DFT results

At the r²SCAN level, an O atom (neighbours Ga at 1.84 Å (which has 3 O), Zn at 2.00 Å (4 O), In at 2.40 Å (5 O), In at 2.46 Å (6 O); 2.54 Å from the defect) at an O vacancy (charge +1; the missing O was bonded to 1 Ga and 3 Zn; nearest metals Ga at 1.8 Å, Zn at 1.9 Å, Zn at 2.4 Å, Zn at 2.4 Å and Zn at 3.3 Å) in amorphous oxide with a metal composition of In:Ga:Zn = 2:1:3 (remark: not checked against measurements; a learned potential made the glass; it may ionize in a larger cell; this form is never the stable one in HSE06) shows a contact hyperfine parameter for O-17 of -37.3 MHz, a ¹⁷O hyperfine principal value (smallest in magnitude) of -27.1 MHz, a principal value of A(¹⁷O) with the second-largest magnitude of -27.4 MHz and a ¹⁷O hyperfine principal value (largest in magnitude) of -57.5 MHz.

At the r²SCAN level, an O atom (neighbours In at 2.09 Å (which has 3 O), In at 2.12 Å (6 O), In at 2.14 Å (5 O); 2.69 Å from the defect) at an O vacancy (charge +1; the missing O was bonded to 3 In; nearest metals In at 1.9 Å, In at 2.1 Å, In at 2.3 Å, In at 3.4 Å and In at 3.4 Å) in amorphous In-Ga oxide (In:Ga = 2:1) (remark: not checked against measurements; a learned potential made the glass; this form is never the stable one in HSE06) shows a contact hyperfine parameter for O-17 of -55.0 MHz, a ¹⁷O hyperfine principal value (smallest in magnitude) of -46.0 MHz, a principal value of A(¹⁷O) with the second-largest magnitude of -46.4 MHz and a ¹⁷O hyperfine principal value (largest in magnitude) of -72.6 MHz.

At the r²SCAN level, an O atom (neighbours Ga at 1.91 Å (which has 3 O), Zn at 1.99 Å (4 O), In at 2.09 Å (5 O), Zn at 2.10 Å (5 O); 2.51 Å from the defect) at an O vacancy (charge +1; the missing O was bonded to 1 In and 2 Ga; nearest metals Ga at 1.8 Å, Ga at 2.0 Å, In at 2.3 Å, Ga at 3.4 Å and Zn at 3.6 Å) in amorphous oxide with a metal composition of In:Ga:Zn = 2:3:1 (remark: not checked against measurements; a learned potential made the glass; this form is never the stable one in HSE06) shows a contact hyperfine parameter for O-17 of -87.0 MHz, a ¹⁷O hyperfine principal value (smallest in magnitude) of -74.0 MHz, a principal value of A(¹⁷O) with the second-largest magnitude of -74.0 MHz and a ¹⁷O hyperfine principal value (largest in magnitude) of -114 MHz.

At the HSE06 on r2SCAN geometries level, an O atom (neighbours In at 2.16 Å (which has 4 O), In at 2.23 Å (6 O), In at 2.32 Å (6 O), In at 2.34 Å (6 O); 4.51 Å from the defect) at an O vacancy holding one H (charge 0; as H on metal; the missing O was bonded to 4 In; nearest metals In at 2.0 Å, In at 2.2 Å, In at 2.2 Å, In at 2.7 Å and Zn at 3.6 Å) in a-In-Zn-O (cation ratio In:Zn = 2:1) (remark: not checked against measurements; a learned potential made the glass; it may ionize in a larger cell; this form is never the stable one in HSE06) shows a contact hyperfine parameter for O-17 of -63.0 MHz, a ¹⁷O hyperfine principal value (smallest in magnitude) of -48.7 MHz, a principal value of A(¹⁷O) with the second-largest magnitude of -49.1 MHz and a ¹⁷O hyperfine principal value (largest in magnitude) of -91.0 MHz.

At the r²SCAN level, an O atom (neighbours Ga at 1.88 Å (which has 4 O), Ga at 1.89 Å (4 O), Ga at 1.90 Å (3 O); 3.1 Å from the defect) at an O vacancy (charge +1; the missing O was bonded to 2 In, 1 Ga and 1 Zn; nearest metals Ga at 1.8 Å, In at 2.2 Å, In at 2.6 Å, Zn at 2.7 Å and Ga at 3.7 Å) in amorphous oxide with a metal composition of In:Ga:Zn = 3:1:2 (remark: not checked against measurements; a learned potential made the glass; it may ionize in a larger cell; this form is never the stable one in HSE06) shows a contact hyperfine parameter for O-17 of -65.6 MHz, a ¹⁷O hyperfine principal value (smallest in magnitude) of -56.0 MHz, a principal value of A(¹⁷O) with the second-largest magnitude of -56.3 MHz and a ¹⁷O hyperfine principal value (largest in magnitude) of -84.4 MHz.

According to LAK on r2SCAN geometries, an O atom (neighbours Ga at 1.81 Å (which has 3 O), Zn at 1.99 Å (4 O), In at 2.16 Å (6 O); 1.86 Å from the defect) at an O vacancy (charge +1; the missing O was bonded to 2 Ga and 1 Zn; nearest metals Ga at 1.7 Å, Ga at 1.8 Å, Zn at 2.0 Å, In at 3.7 Å and Zn at 3.8 Å) in amorphous InGaZnO₄ (remark: not checked against measurements; a learned potential made the glass; this form is never the stable one in HSE06) has a contact hyperfine parameter for O-17 of -108 MHz, a ¹⁷O hyperfine principal value (smallest in magnitude) of -91.0 MHz, a principal value of A(¹⁷O) with the second-largest magnitude of -93.0 MHz and a ¹⁷O hyperfine principal value (largest in magnitude) of -139 MHz.

According to HSE06 on r2SCAN geometries, an O atom (neighbours Ga at 1.83 Å (which has 3 O), Zn at 1.91 Å (5 O), Zn at 1.97 Å (4 O); 3.34 Å from the defect) at an O vacancy (charge +1; the missing O was bonded to 3 Ga; nearest metals Ga at 1.8 Å, Ga at 1.9 Å, Ga at 2.5 Å, Zn at 3.1 Å and Ga at 3.4 Å) in a-Ga-Zn-O (cation ratio Ga:Zn = 5:1) (remark: not checked against measurements; a learned potential made the glass; this form is never the stable one in HSE06) has a contact hyperfine parameter for O-17 of -43.5 MHz, a ¹⁷O hyperfine principal value (smallest in magnitude) of -32.3 MHz, a principal value of A(¹⁷O) with the second-largest magnitude of -32.3 MHz and a ¹⁷O hyperfine principal value (largest in magnitude) of -66.0 MHz.

At the LAK on r2SCAN geometries level, an O atom (neighbours Ga at 1.82 Å (which has 4 O), Ga at 1.87 Å (3 O), Ga at 2.03 Å (5 O); 3.07 Å from the defect) at an O vacancy (charge +1; the missing O was bonded to 3 Ga; nearest metals Ga at 1.7 Å, Ga at 1.9 Å, Ga at 2.3 Å, In at 3.5 Å and Ga at 3.7 Å) in a-In-Ga-O (cation ratio In:Ga = 1:5) (remark: not checked against measurements; a learned potential made the glass; this form is never the stable one in HSE06) shows a contact hyperfine parameter for O-17 of -29.8 MHz, a ¹⁷O hyperfine principal value (smallest in magnitude) of -16.5 MHz, a principal value of A(¹⁷O) with the second-largest magnitude of -16.9 MHz and a ¹⁷O hyperfine principal value (largest in magnitude) of -55.8 MHz.

According to LAK on r2SCAN geometries, an O atom (neighbours In at 2.09 Å (which has 5 O), In at 2.19 Å (6 O), In at 2.27 Å (5 O), In at 2.27 Å (5 O); 2.54 Å from the defect) at an O vacancy (charge +1; the missing O was bonded to 3 In and 1 Zn; nearest metals In at 2.1 Å, In at 2.3 Å, Zn at 2.6 Å, In at 2.7 Å and Zn at 2.9 Å) in amorphous In-Ga-Zn oxide (In:Ga:Zn = 3:1:1) (remark: not checked against measurements; a learned potential made the glass; it may ionize in a larger cell; this form is never the stable one in HSE06) has a contact hyperfine parameter for O-17 of -54.6 MHz, a ¹⁷O hyperfine principal value (smallest in magnitude) of -50.0 MHz, a principal value of A(¹⁷O) with the second-largest magnitude of -50.3 MHz and a ¹⁷O hyperfine principal value (largest in magnitude) of -63.6 MHz.

According to r²SCAN, an O atom (neighbours Ga at 1.84 Å (which has 4 O), Ga at 1.89 Å (3 O), Zn at 2.02 Å (4 O); 2.66 Å from the defect) at an O vacancy (charge +1; the missing O was bonded to 1 In and 2 Ga; nearest metals Ga at 1.6 Å, Ga at 2.8 Å, In at 2.8 Å, In at 2.9 Å and Zn at 3.2 Å) in amorphous oxide with a metal composition of In:Ga:Zn = 1:2:1 (remark: not checked against measurements; a learned potential made the glass; this form is never the stable one in HSE06) has a contact hyperfine parameter for O-17 of -67.5 MHz, a ¹⁷O hyperfine principal value (smallest in magnitude) of -55.2 MHz, a principal value of A(¹⁷O) with the second-largest magnitude of -55.6 MHz and a ¹⁷O hyperfine principal value (largest in magnitude) of -91.6 MHz.

At the LAK on r2SCAN geometries level, an O atom (neighbours Zn at 1.92 Å (which has 5 O), In at 2.09 Å (6 O), In at 2.14 Å (5 O), Zn at 2.14 Å (5 O); 2.5 Å from the defect) at interstitial H (charge 0; as H on metal; nearest metals Zn at 1.7 Å, In at 2.2 Å, Zn at 2.3 Å, Zn at 2.7 Å and In at 3.2 Å) in amorphous In-Zn oxide (In:Zn = 1:2) (remark: a learned potential made the glass; the structure isn't a minimum in HSE06; this form is never the stable one in HSE06) shows a contact hyperfine parameter for O-17 of -12.8 MHz, a ¹⁷O hyperfine principal value (smallest in magnitude) of 1.7 MHz, a principal value of A(¹⁷O) with the second-largest magnitude of 1.7 MHz and a ¹⁷O hyperfine principal value (largest in magnitude) of -41.9 MHz.

At the HSE06 on r2SCAN geometries level, an O atom (neighbours Zn at 1.98 Å (which has 4 O), Ga at 2.00 Å (3 O), Zn at 2.06 Å (4 O), Zn at 2.31 Å (4 O); 4.35 Å from the defect) at an O vacancy holding one H (charge 0; as H on metal; the missing O was bonded to 1 Ga and 3 Zn; nearest metals Zn at 1.7 Å, Zn at 1.9 Å, Zn at 2.3 Å, Ga at 2.7 Å and Zn at 3.3 Å) in a-Ga-Zn-O (cation ratio Ga:Zn = 1:2) (remark: not checked against measurements; a learned potential made the glass; this form is never the stable one in HSE06) shows a contact hyperfine parameter for O-17 of -155 MHz, a ¹⁷O hyperfine principal value (smallest in magnitude) of -137 MHz, a principal value of A(¹⁷O) with the second-largest magnitude of -137 MHz and a ¹⁷O hyperfine principal value (largest in magnitude) of -192 MHz.

According to r²SCAN, an O atom (neighbours Ga at 1.85 Å (which has 4 O), Ga at 1.89 Å (5 O), Ga at 1.91 Å (3 O); 3.06 Å from the defect) at an O vacancy (charge +1; the missing O was bonded to 3 Ga; nearest metals Ga at 1.8 Å, Ga at 2.1 Å, Ga at 3.0 Å, Ga at 3.2 Å and Ga at 3.3 Å) in amorphous Ga2O3 (remark: not checked against measurements; a learned potential made the glass; this form is never the stable one in HSE06) has a contact hyperfine parameter for O-17 of -65.4 MHz, a ¹⁷O hyperfine principal value (smallest in magnitude) of -51.5 MHz, a principal value of A(¹⁷O) with the second-largest magnitude of -51.7 MHz and a ¹⁷O hyperfine principal value (largest in magnitude) of -93.2 MHz.

At the r²SCAN level, an O atom (neighbours Ga at 1.85 Å (which has 4 O), Zn at 2.02 Å (4 O), In at 2.23 Å (4 O), In at 2.34 Å (6 O); 2.58 Å from the defect) at an O vacancy (charge +1; the missing O was bonded to 1 In, 1 Ga and 1 Zn; nearest metals In at 2.1 Å, Zn at 2.2 Å, Ga at 2.5 Å, Zn at 3.4 Å and Zn at 3.5 Å) in amorphous oxide with a metal composition of In:Ga:Zn = 2:1:2 (remark: not checked against measurements; a learned potential made the glass; it may ionize in a larger cell; this form is never the stable one in HSE06) shows a contact hyperfine parameter for O-17 of -50.4 MHz, a ¹⁷O hyperfine principal value (smallest in magnitude) of -40.4 MHz, a principal value of A(¹⁷O) with the second-largest magnitude of -40.5 MHz and a ¹⁷O hyperfine principal value (largest in magnitude) of -70.1 MHz.

According to r²SCAN, an O atom (neighbours Ga at 1.84 Å (which has 3 O), In at 2.21 Å (5 O), In at 2.32 Å (6 O), In at 2.37 Å (5 O); 2.76 Å from the defect) at an O vacancy (charge +1; the missing O was bonded to 3 In and 1 Ga; nearest metals Ga at 1.8 Å, In at 2.3 Å, In at 2.4 Å, In at 3.2 Å and In at 3.7 Å) in a-In-Ga-O (cation ratio In:Ga = 3:1) (remark: not checked against measurements; a learned potential made the glass; it may ionize in a larger cell; this form is never the stable one in HSE06) has a contact hyperfine parameter for O-17 of -49.2 MHz, a ¹⁷O hyperfine principal value (smallest in magnitude) of -40.8 MHz, a principal value of A(¹⁷O) with the second-largest magnitude of -40.9 MHz and a ¹⁷O hyperfine principal value (largest in magnitude) of -65.9 MHz.

At the r²SCAN level, an O atom (neighbours In at 2.12 Å (which has 5 O), In at 2.13 Å (5 O), In at 2.17 Å (5 O); 2.41 Å from the defect) at an O vacancy (charge +1; the missing O was bonded to 3 In and 1 Zn; nearest metals Zn at 1.9 Å, In at 2.1 Å, In at 2.2 Å, In at 2.8 Å and Zn at 3.0 Å) in amorphous oxide with a metal composition of In:Ga:Zn = 5:1:3 (remark: not checked against measurements; a learned potential made the glass; it may ionize in a larger cell; this form is never the stable one in HSE06) shows a contact hyperfine parameter for O-17 of -63.1 MHz, a ¹⁷O hyperfine principal value (smallest in magnitude) of -56.3 MHz, a principal value of A(¹⁷O) with the second-largest magnitude of -56.9 MHz and a ¹⁷O hyperfine principal value (largest in magnitude) of -76.1 MHz.